DFT results

compound & symmetry & functional & remark & ratio of bulk to shear moduli (K/G) & longitudinal speed of sound [km/s] & transverse elastic wave velocity v_t [km/s] & average acoustic velocity [km/s] & Debye temperature [K] & κ_L,min [W/(m K)] \\
\hline
Ba5ZrN4F2 & Amm2 & DFT-r2SCAN & - & 2.85 & 3.98 & 1.94 & 2.18 & 232 & 0.55 \\
K2UO4 & I4/mmm & DFT-r2SCAN & - & 2.18 & 4.60 & 2.46 & 2.75 & 313 & 0.78 \\
Ta2VRu5B2 & P4/mbm & DFT-r2SCAN & metallic, and in good metals electrons carry most of the heat & 1.80 & 6.57 & 3.71 & 4.13 & 527 & 1.4 \\
HfVFe & Imma & DFT-r2SCAN & metallic, and in good metals electrons carry most of the heat & 1.73 & 4.79 & 2.74 & 3.04 & 365 & 0.93 \\
SrIrAs & P213 & DFT-r2SCAN & metallic, and in good metals electrons carry most of the heat & 3.65 & 3.87 & 1.73 & 1.96 & 204 & 0.50 \\
PtAu5 & C2/m & DFT-r2SCAN & metallic, and in good metals electrons carry most of the heat & 7.14 & 3.24 & 1.11 & 1.27 & 146 & 0.46 \\
Nd5CuBi3 & P63/mcm & r²SCAN+rVV10 & metallic, and in good metals electrons carry most of the heat & 2.32 & 3.31 & 1.73 & 1.94 & 188 & 0.40 \\
BaPtS2 & Cmcm & r²SCAN+rVV10 & - & 2.85 & 3.28 & 1.60 & 1.80 & 182 & 0.42 \\